{"compound": "the reaction Al(Me-amd)(CH3)* → Al(CH3)* + Me-amd* on Al-terminated RuAl(100)", "system": "Me-amd: N,N'-dimethylacetamidinate", "method": "optB88-vdW//rev-vdW-DF2", "remark": "this method puts whole depositions too far uphill", "Δ_rE for separately adsorbed species [eV]": 0.56}
{"compound": "NH2/NH-terminated β-Si3N4(0001) (6.0 and 6.0 nm⁻², respectively)", "system": "reaction N-SiH2(NEt2)* + N → N-SiH(NEt2)* + NH (hydrogen abstraction by a radical; following N-H* + SiH2(NEt2)2 → N-SiH2(NEt2)* + HNEt2; the grafted Si is bonded to one NH of the surface), A_cell = 1.50 nm²", "method": "rev-vdW-DF2//r2SCAN+rVV10", "remark": "not checked against measurements", "reaction energy with reactants and products at infinite separation [eV]": 0.18, "pre-desorption reaction energy E_rxn (vs. separated reactants) [eV]": -0.20, "desorption energy E_des of the gaseous product [eV]": 0.38}
{"compound": "methyl-functionalized amorphous SiO2 (model of SiOCH) with 2.8 Si-CH3/nm² and 1.4 OH/nm²", "system": "reaction ethanedithiol → C2H5S2* + H* (by S-H scission, opening one of the surface's Si-O bonds; ethanedithiol = 1,2-ethanedithiol), in-plane cell area 1.45 nm²", "method": "r2SCAN+rVV10", "remark": "not checked against measurements; one patch of a glass that a learned potential made; the slab may have a lower form", "reaction energy from the separated reactants to the adsorbed products [eV]": -0.39}
{"compound": "cleavage of the acetylacetonate ligand from adsorbed AlH2(acac) on Al/Co-terminated CoAl(110) (both fragments remaining adsorbed)", "system": "acac: acetylacetonate", "method": "rev-vdW-DF2", "remark": "this method puts whole depositions too far uphill", "Δ_rE for separately adsorbed species [eV]": 1.05}
{"compound": "amorphous HfO2 with 6.7 OH per 100 Å² of surface", "system": "reaction HfCpCl3 → Hf(C5H5)Cl2* + Cl* (HfCpCl3 = trichloro(cyclopentadienyl)hafnium), in-plane cell area 1.19 nm²", "method": "rev-vdW-DF2//r2SCAN+rVV10", "remark": "not checked against measurements; one patch of a glass that a learned potential made", "reaction energy from the separated reactants to the adsorbed products [eV]": -1.69}
{"compound": "bond scission of adsorbed SiHF3 that gives SiHF2* and F* on molybdenum (111)", "method": "r2SCAN+rVV10//rev-vdW-DF2", "remark": "not checked against measurements", "Δ_rE for separately adsorbed species [eV]": -1.98}
{"compound": "the reaction CH3C* → CH2C* + H* on Al-terminated θ-CuAl2(001)", "method": "RPBE//rev-vdW-DF2", "remark": "not checked against measurements", "Δ_rE for separately adsorbed species [eV]": 0.82}
{"compound": "amorphous Al2O3 with 7.2 OH per 100 Å² of surface", "system": "reaction [C2H5O]* + Mo(cht)(CO)3 → [C2H5O]Mo(cht)(CO)2* + CO (Mo(cht)(CO)3 = tricarbonyl(cycloheptatriene)molybdenum) at a full inhibitor layer of ethanol (bound by EtOH + OH* → C2H5O* + H2O; 5.4 per nm²), in-plane cell area 1.11 nm²", "method": "ωB97M-V//r2SCAN+rVV10", "remark": "not checked against measurements; one patch of a glass that a learned potential made; the separated products may be too high; the slab has a lower form", "reaction energy between isolated reactants and isolated products [eV]": 0.92}
{"compound": "surface step cyclo[CH(SiH3)CHCHCHCH]* → (Cp)* + SiH3* on the Ru/Si-terminated CsCl-type RuSi(110) surface", "method": "RPBE//rev-vdW-DF2", "remark": "not checked against measurements", "Δ_rE for separately adsorbed species [eV]": 0.13}
{"compound": "oxygen loss from adsorbed CO2 (CO2* → CO* + O*) on the Ni/Si-terminated NiSi(010) slab with bulk axes b < a < c", "method": "r2SCAN+rVV10//rev-vdW-DF2", "remark": "not checked against measurements", "Δ_rE for separately adsorbed species [eV]": -0.62}
{"compound": "the reaction SiIN(CH3)2* → N(CH3)2* + SiI* on Si-terminated C49-TiSi2(021) (axes a < c < b)", "method": "optB88-vdW//rev-vdW-DF2", "remark": "not checked against measurements", "Δ_rE for separately adsorbed species [eV]": -0.36}
{"compound": "the reaction CHCHCO* → CCHCO* + H* on Co(0001)", "method": "rev-vdW-DF2", "remark": "not checked against measurements", "Δ_rE for separately adsorbed species [eV]": 0.02}
{"compound": "Re(0001) with its terrace covered by 1.0 Br per nm²", "system": "etch step *ReBr + *Br → ReBr2(g) (the Re is an adatom, and takes Br from the terrace), 1.05 nm² slab cell", "method": "rev-vdW-DF2//r2SCAN+rVV10", "remark": "not checked against measurements; the open-shell product is less sure", "ΔE_r for forming the separated products [eV]": 6.52, "desorption energy (E_des) of the gas-phase product [eV]": 6.32}
{"compound": "4H-SiC(0001), with one H on each top Si atom", "system": "reaction Si-H* + RuCp2 → Si-Ru(C5H5)* + CpH (RuCp2 = bis(cyclopentadienyl)ruthenium), 0.98 nm² cell", "method": "ωB97M-V//r2SCAN+rVV10", "remark": "not checked against measurements; on the hexagonally stacked one of this polytype's two terraces", "reaction energy between isolated reactants and isolated products [eV]": 1.70}
{"compound": "reaction Me-amd* → CH3NC(CH2)NCH3* + H* on Si-terminated IrSi(011) (axes b < a < c)", "system": "Me-amd: N,N'-dimethylacetamidinate", "method": "r2SCAN+rVV10//rev-vdW-DF2", "remark": "not checked against measurements", "Δ_rE for separately adsorbed species [eV]": 0.52}
{"compound": "elementary step cyclo[C(CHCH2)CHCHCHCHCH]* + O* -> cyclo[C(CHCH)CHCHCHCHCH]* + OH* on the Ru(10-11) surface", "method": "RPBE//rev-vdW-DF2", "remark": "not checked against measurements", "Δ_rE for separately adsorbed species [eV]": 0.44}